Calculated properties

Within r²SCAN, w-GaN:Y with Y at 33.3% of cation sites ((0001) film, in-plane biaxial strain -3%, a single quasi-random Ga32Y16N48 configuration) (remark: not checked against measurements) is found to have a kt^2 of 2.8 %.